Calculated properties

At the TASK level, Ti on Hf's site near the interface of monoclinic HfO2(001) on amorphous SiO2 (in monoclinic HfO2, 0.8 Å from interface 2, at a 7-O coordinated site) (remark: one site in one model; shallow levels aren't counted) shows a stable charge with the Fermi level at the VBM of monoclinic HfO2 of 0.00 e and a stable charge with the Fermi level at the CBM of monoclinic HfO2 of -1 e.